Calculated properties

Formula & Case & Theory & Remark & D_0 [eV] \\
\hline
MoI$_{2}$ + I channel of gas-phase MoI$_{3}$ dissociation & - & r2SCAN-D4//ωB97X-D3(BJ) & not checked against measurements & 2.66 \\
gas-phase dissociation iPrCpH → C8H11 (SMILES C[C](C)C1=CC=CC1) + H & parent molecule: 1-isopropylcyclopentadiene & PBE0-D3(BJ)//ωB97X-D3(BJ) & not checked against measurements & 3.00 \\
the gas-phase dissociation BCl(OH) → BCl + OH & - & CCSD(T)//ωB97X-D3(BJ) & not checked against measurements & 4.48 \\
the gas-phase dissociation MoCp2Me → MoCp2 + CH3 & - & B2GP-PLYP-D3(BJ)//ωB97X-D3(BJ) & not checked against measurements & 1.90 \\
gas-phase dissociation Mg(vinyl)Cl → MgCl + C2H3 & - & r2SCAN-D4//ωB97X-D3(BJ) & not checked against measurements & 2.74 \\
the gas-phase dissociation InMe(NEtMe) → InMe + NEtMe & - & ωB97M-V//ωB97X-D3(BJ) & not checked against measurements & 1.03 \\
Si(OH) + F channel of gas-phase SiF(OH) dissociation & - & PBE0-D3(BJ)//ωB97X-D3(BJ) & not checked against measurements & 6.31 \\
Si(SiCl$_{3}$) + Cl channel of gas-phase Si(SiCl$_{3}$)Cl dissociation & - & r2SCAN-D4//ωB97X-D3(BJ) & not checked against measurements & 4.08 \\
the gas-phase dissociation Ni(CO)2(OH2) → Ni(CO)2 + H2O & - & B2GP-PLYP-D3(BJ)//ωB97X-D3(BJ) & not checked against measurements & 0.79 \\
the gas-phase dissociation MgCp(NHMe) → Mg(NHMe) + Cp & - & r2SCAN-D4//ωB97X-D3(BJ) & not checked against measurements & 3.40 \\
the gas-phase dissociation C2F5COF → CF2CF2CFO + F & parent molecule: pentafluoropropionyl fluoride & PBE0-D3(BJ)//ωB97X-D3(BJ) & not checked against measurements & 5.12 \\
gas-phase dissociation Si(SiMe3)Cl2 → SiCl2 + SiMe3 & - & PBE0-D3(BJ)//ωB97X-D3(BJ) & not checked against measurements & 1.94 \\